Computed values

At the PBEsol + spin-orbit coupling level, Mg4IrCu [I422] shows a plasma energy ħω_p along a of 2.4 eV and a c-axis plasma frequency of 2.6 eV.
According to DFT (r2SCAN), Nb3S2 [I4/mmm] has a free-carrier plasma frequency of 4.2 eV, a Fermi-surface rms of the electron group velocity of 0.55 ×10⁶ m/s, a Fermi-level density of states g(E_F) summed over spin of 0.40 per eV per atom, an EPC constant λ of 0.51, an electron–phonon transport coupling constant λ_tr of 0.60 and a λ_tr-weighted median phonon energy of 20 meV.
According to DFT (r2SCAN), hexagonal close-packed Re has a free-carrier plasma frequency of 7.7 eV, a Fermi-surface rms of the electron group velocity of 0.69 ×10⁶ m/s, a logarithmic moment ω_ln of the Eliashberg function of 14 meV, an Allen–Dynes root-mean-square phonon frequency ω_2 of 16 meV, a λ⟨(ħω)²⟩ of 200 meV² and a phonon energy at which the cumulative electron-phonon coupling λ(ω) reaches half its total of 14 meV.
At the DFT (r2SCAN) level, Zr3GaN [Cmcm] shows a free-carrier plasma frequency of 3.8 eV, a Fermi-surface rms of the electron group velocity of 0.43 ×10⁶ m/s, a Fermi-level density of states g(E_F) summed over spin of 0.52 per eV per atom, an EPC constant λ of 0.40, an electron–phonon transport coupling constant λ_tr of 0.45 and a λ_tr-weighted median phonon energy of 20 meV.
According to DFT (r2SCAN), LuHCl [R-3m] has a plasma energy ħω_p along a of 1.9 eV and a c-axis plasma frequency of 0.25 eV.
At the PBEsol + spin-orbit coupling level, Pt2Te [P63/mmc] shows a plasma energy ħω_p along a of 5.2 eV and a c-axis plasma frequency of 5.7 eV.
At the DFT (r2SCAN) level, LuNi4Cd [F-43m] shows a free-carrier plasma frequency of 3.8 eV, a Fermi-surface rms of the electron group velocity of 0.34 ×10⁶ m/s, a logarithmic moment ω_ln of the Eliashberg function of 19 meV, an Allen–Dynes root-mean-square phonon frequency ω_2 of 21 meV, a λ⟨(ħω)²⟩ of 59 meV² and a phonon energy at which the cumulative electron-phonon coupling λ(ω) reaches half its total of 19 meV.
According to DFT (r2SCAN), PrRuGe [P4/nmm] has a free-carrier plasma frequency of 3.3 eV, a Fermi-surface rms of the electron group velocity of 0.35 ×10⁶ m/s, a logarithmic moment ω_ln of the Eliashberg function of 12 meV, an Allen–Dynes root-mean-square phonon frequency ω_2 of 15 meV, a λ⟨(ħω)²⟩ of 120 meV² and a phonon energy at which the cumulative electron-phonon coupling λ(ω) reaches half its total of 12 meV.